Computed values

wurtzite Al0.67Sc0.33N with La on 4.17% of the cation sites, stress-free, one quasi-random Al30Sc16La2N48 cell by r2SCAN+rVV10 → longitudinal sound speed along c at open circuit 8.39 km/s
wurtzite BeO doped with 50% Mg on the cation sites, no applied stress, one SQS realization with cell contents Be24Mg24O48 by DFT (LDA) (remark: not checked against measurements) → longitudinal sound speed along c at open circuit 9.08 km/s